Q: What does MVS give for CrPd9Ag2 (P4/mmm) (spins alternating (110) planes) (remark: doubtful)?
A: The total magnetic moment per atom is 0.0 Bohr magnetons per atom.

Task: estimate the HSE06 result for WZrSTe3 (P3m1) (remark: doubtful).
Answer: mean density of states in a window of roughly ±0.2 eV centred on EF 0.235 states/eV per atom

Q: What does MACE-MPA-0 (machine-learned potential) give for CrNi6Sb (P4/mmm)?
A: The modulus of rigidity (Hill average) is 76.71 GPa, the Young's modulus E in the Hill approximation is 201.4 GPa, the C11 is 272.8 GPa, the C12 is 133.7 GPa, the C13 is 143.7 GPa and the C33 is 231.3 GPa.

Q: What does PBEsol give for Ru5NiSi6 (C2/m) (uniaxial [010] strain of +1%)?
A: The mean density of states in a window of roughly ±0.4 eV centred on EF is 0.433 states/eV per atom, the energy difference ΔE with respect to the unstrained lattice is 0.766 meV per atom and the uniaxial tensile stress (negative in compression) is 2.180 GPa.